Calculated properties

| compound | symmetry | case | method | volume [Å³/atom] |
|---|---|---|---|---|
| FeRh2In | P4/mmm | -1.5% uniaxial strain along [100] | r2SCAN meta-GGA | 14.9 |
| CuInSSe | I212121 | -2.25% uniaxial strain along [001] | CHGNet 0.3.0 (machine-learned potential) | 23.4 |